Calculated properties

GGA-PBEsol run on rhombohedral MoNiAl10 in R-3, substitutional Rh impurity at the Ni site, 1 in 4 finished: density of states within about 0.4 eV of the Fermi level = 0.486 states/eV per atom
HSE run on hexagonal CuTiGe in P63mc finished: density of states within about 0.4 eV of the Fermi level = 0.309 states/eV per atom
GGA-PBEsol run on Ca2CoC in I-42d, Ti substituting for Ca, 1 in 12 finished: density of states within about 0.4 eV of the Fermi level = 0.639 states/eV per atom
HSEsol run on monoclinic In4Al2N3P3 in Cm finished: density of states within about 0.4 eV of the Fermi level = 0.064 states/eV per atom
GGA-PBEsol run on trigonal Ru4Rh3Co5 in P3m1, substitutional Pt impurity at the Co site (site 5 of 5), 6.67% Pt finished: density of states within about 0.4 eV of the Fermi level = 1.186 states/eV per atom, spin polarisation near the Fermi level = -0.21 %, net spin moment of the cell = 19.84 μB, largest spin moment on one atom = 1.731 μB
r²SCAN run on orthorhombic Nb5Te in Cmmm, neutral Nb vacancy (site 3 of 3), 24-atom cell finished: density of states within about 0.4 eV of the Fermi level = 0.800 states/eV per atom
HSE run on triclinic Sr4Sn2Bi5 in P-1, neutral Sn vacancy, 33-atom cell finished: density of states within about 0.4 eV of the Fermi level = 0.387 states/eV per atom
LDA run on monoclinic TaW4N5 in Cm finished: density of states within about 0.4 eV of the Fermi level = 0.453 states/eV per atom
HISS run on tetragonal La2Pd2In in P4/mbm finished: density of states within about 0.4 eV of the Fermi level = 0.501 states/eV per atom
r²SCAN run on cubic Cr6AlP in Pm-3, substitutional Cu impurity at the Cr site, 1 in 24 finished: density of states within about 0.4 eV of the Fermi level = 0.710 states/eV per atom
GGA-PBEsol run on tetragonal TiNi5Si in P4/mmm, neutral Ni-on-Ti antisite defect, 28-atom cell finished: density of states within about 0.4 eV of the Fermi level = 0.548 states/eV per atom, spin polarisation near the Fermi level = -9.47 %, net spin moment of the cell = 0.862 μB, largest spin moment on one atom = 0.419 μB
HSEsol run on trigonal Ti6MnP2 in P31m, substitutional Hf impurity at the Ti site (12-fold site), 1 in 18 (remark: doubtful: the cell isn't fully relaxed) finished: density of states within about 0.4 eV of the Fermi level = 0.433 states/eV per atom
r2SCAN+SOC run on La3NiSn in P63/mmc, Pb substituting for Sn, 1 in 6 (remark: doubtful: the cells may differ in a second way, such as a distortion that only some of them made, so their differences needn't come from the stated change) finished: density of states within about 0.4 eV of the Fermi level = 0.979 states/eV per atom
r²SCAN run on trigonal TaNb2MoC2 in P3m1, substitutional Zr impurity at the Ta site, 1 in 4 finished: density of states within about 0.4 eV of the Fermi level = 0.374 states/eV per atom
r²SCAN run on YbSi3 in I4/mmm, neutral B interstitial, 64-atom cell (remark: doubtful) finished: density of states within about 0.4 eV of the Fermi level = 0.853 states/eV per atom
r2SCAN+rVV10 run on tetragonal RhPtNiAl3 in P4mm, substitutional Ge impurity at the Al site (next to 6 Al, 4 Pt and 4 Rh), 1 in 12 finished: density of states within about 0.4 eV of the Fermi level = 0.389 states/eV per atom
GGA-PBEsol run on orthorhombic La2ScZn3Ga4 in C222, substitutional Sn impurity at the Zn site (4-fold site), 1 in 9 finished: density of states within about 0.4 eV of the Fermi level = 0.462 states/eV per atom
r²SCAN run on Mg2VO4 in Fd-3m, Cl substituting for O, 6.25% Cl (remark: doubtful: the cells may differ in a second way, such as a distortion that only some of them made, so their differences needn't come from the stated change) finished: density of states within about 0.4 eV of the Fermi level = 0.223 states/eV per atom
BEEF-vdW run on tetragonal Sr2AuCu3As4 in P-4m2, substitutional P impurity at the As site (site 1 of 3), 1 in 16 finished: density of states within about 0.4 eV of the Fermi level = 0.351 states/eV per atom
HSE run on rhombohedral palladium(II) selenide in R3m, neutral Pd-on-Se antisite defect, 30-atom cell finished: density of states within about 0.4 eV of the Fermi level = 0.351 states/eV per atom
r²SCAN run on Ba3Sc2ZrO9 in P-3m1, neutral Ba vacancy (site 1 of 2), 30-atom cell finished: density of states within about 0.4 eV of the Fermi level = 0.953 states/eV per atom
rev-vdW-DF2 run on hexagonal YOs3B2 in P6/mmm finished: density of states within about 0.4 eV of the Fermi level = 0.600 states/eV per atom
HSE run on La5Si2Sb in Fmmm, Ge substituting for Si, 1 in 8 (remark: doubtful: this method may have relaxed the cell to another structure than the given one) finished: density of states within about 0.4 eV of the Fermi level = 0.950 states/eV per atom
GGA-PBEsol run on Sr6AuN in C2/m, neutral Sr vacancy (9-fold site), 32-atom cell finished: density of states within about 0.4 eV of the Fermi level = 0.795 states/eV per atom